Calculated properties

With DFT-PBEsol, we obtain for tetragonal HgCuNaSiS4 (space group I-4, no. 82) an electron effective mass m* of 0.18 m₀.
With HSE06+D3, we obtain for monoclinic AlSbSe (space group P2_1/m, no. 11) (on the lattice of AlAsSe) a computed smallest direct gap of 2.028 eV.
Calculations on triclinic C16H12N8Se2 (space group P-1, no. 2) (at 3 GPa) with HSE06+D3 yield a longest H bond length in the first coordination shell of 1.082 Å and a (V − V0)/V0 of -14.48 %.
With DFT-r2SCAN, we obtain for Hf3Fe2Ni (space group I4/mmm) a formation energy of -0.19 eV/atom.
Calculations on perovskite rubidium calcium hydride (+1.6% biaxial strain in the (001) plane) with TPSS (remark: doubtful) yield a harmonic average of the effective mass of holes over crystal directions of 1.874 m₀.
With SCAN, we obtain for trigonal Zn2CdSe2Te (space group P3m1, no. 156) (on the lattice of MgZn2Se2Te) a computed smallest direct gap of 0.248 eV.
Calculations on W3AgO8 (space group C2/m) with MACE-MPA-0 (machine-learned potential) (remark: without LO-TO splitting) yield a highest Γ-point phonon frequency of 1045 cm⁻¹.
Calculations on tetragonal Sn2Ag6Sr (space group P4/mmm, no. 123) with WC yield a density of states N(E) averaged over approximately EF ± 0.2 eV of 0.299 states/eV per atom.
With DFT (LDA), we obtain for Hg4Se3S (space group Cc) (remark: doubtful) a harmonic average of the effective mass of holes over crystal directions of 0.715 m₀.
Calculations on orthorhombic InAuCuPd (space group Pmmm, no. 47) (at 4.5 GPa) with SCAN+rVV10 yield a density of states N(E) averaged over approximately EF ± 0.2 eV of 0.348 states/eV per atom and a mean magnitude of the group velocity on the Fermi surface of 7.956 10⁵ m/s.
Calculations on hexagonal neon (space group P6_3/mmc, no. 194) with rVV10 (remark: doubtful: two programs disagree under rVV10) yield a volume per atom of 18.5 Å3/atom.
When unstrained S (Fddd) is measured, the band gap is 2.6 eV (300 K). With MS0, we obtain for S (space group C2/c) (+0.75% biaxial strain in the (100) plane) a computed bandgap of 2.83 eV.
Calculations on InSbSe2Te (space group P3m1) with DFT (LDA) yield a formation energy of -0.33 eV/atom.
Calculations on tetragonal Bi3PtRh4La2 (space group P-4m2, no. 115) with AM05 yield a density of states N(E) averaged over approximately EF ± 0.2 eV of 0.487 states/eV per atom.
Calculations on tetragonal sodium bismuth titanate (space group P4mm, no. 99) with DFT-PBEsol (remark: doubtful: it relaxed to a cell whose proportions differ from the given one's by over 8%) yield a formation energy of -2.49 eV/atom.
Calculations on CeCu2Si2 (space group I4/mmm) with r²SCAN-L yield a density of states N(E) averaged over approximately EF ± 0.2 eV of 1.274 states/eV per atom.